## clean TiN(100) surface, MoCl5 adsorbed on a full inhibitor layer of butylamine (bound by BuNH2 → C4H10N* + ½ H2; 5.6 per nm²), less one molecule per cell,, A = 1.78 nm² per cell
r2SCAN+rVV10 results
remark: not checked against measurements
ΔE$_{ads}$ for the molecularly adsorbed state (negative = stable): -3.64 eV

## hydroxylated wurtzite ZnO(0001), with 5.6 bridging OH per nm², tetrakis(dimethylamido)hafnium adsorbed on a full inhibitor layer of butanethiol (bound by BuSH + OH* → C4H9S* + H2O; 5.5 per nm²), less one molecule per cell,, 1.44 nm² cell
r2SCAN+rVV10 results
remark: not checked against measurements; the polar slab has an unscreened field
ΔE$_{ads}$ for the molecularly adsorbed state (negative = stable): -0.63 eV

## amorphous HfO$_{2}$ with 6.7 × 10¹⁴ F atoms/cm², MoCl5 adsorbed on a full inhibitor layer of butanethiol (bound by BuSH + F* → C4H9S* + HF; 4.2 per nm²), A = 1.19 nm² per cell
HSE06-D3(BJ)//r2SCAN+rVV10 results
remark: not checked against measurements; one patch of a glass that a learned potential made; the slab has a lower form
ΔE$_{ads}$ for the molecularly adsorbed state (negative = stable): -0.80 eV

## amorphous Al$_{2}$O$_{3}$ surface with an OH density of 7.2 nm⁻², MoCl5 adsorbed on a full inhibitor layer of benzoic acid (bound by PhCOOH + OH* → C7H5O2* + H2O; 4.5 per nm²), less one molecule per cell,, A = 1.11 nm² per cell
rev-vdW-DF2//r2SCAN+rVV10 results
remark: not checked against measurements; one patch of a glass that a learned potential made; the slab has a lower form
ΔE$_{ads}$ for the molecularly adsorbed state (negative = stable): -0.69 eV

## amorphous SiO$_{2}$ dried to 1.4 free OH per nm², with strained Si atoms exposed, bis(ethylcyclopentadienyl)ruthenium adsorbed on a full inhibitor layer of butanethiol (bound by BuSH → C4H9S* + H*; 0.7 per nm²), A = 1.45 nm² per cell
optB88-vdW//r2SCAN+rVV10 results
remark: not checked against measurements; one patch of a glass that a learned potential made; the slab has a lower form
ΔE$_{ads}$ for the molecularly adsorbed state (negative = stable): -1.14 eV

## Co(0001) (clean surface), MoCl5 adsorbed on a full inhibitor layer of trimethoxy(propyl)silane (bound by Si(nPr)(OMe)3 → SiC6H15O3* + ½ H2; 1.4 per nm²), less one molecule per cell,, A = 1.47 nm² per cell
optB88-vdW//r2SCAN+rVV10 results
remark: not checked against measurements; its electronic state is in doubt
ΔE$_{ads}$ for the molecularly adsorbed state (negative = stable): -4.27 eV

## hydroxylated monoclinic ZrO2(-111), with 4.5 bridging OH per nm², carrying the product of Ru(acac)2(CO)2 → Ru(acac)(CO)2* + acac*, H2 adsorbed, 1.33 nm² cell
optB88-vdW//r2SCAN+rVV10 results
remark: not checked against measurements; the precursor's own reaction is doubtful
ΔE$_{ads}$ for the molecularly adsorbed state (negative = stable): -0.12 eV

## W(110) (clean surface), WF6 adsorbed on a full inhibitor layer of acetylacetone (enol) (bound by Hacac → C5H7O2* + ½ H2; 2.7 per nm²), A = 1.48 nm² per cell
rev-vdW-DF2//r2SCAN+rVV10 results
remark: not checked against measurements; the adsorbed precursor is ionized, so this holds only at about one per cell
ΔE$_{ads}$ for the molecularly adsorbed state (negative = stable): -0.65 eV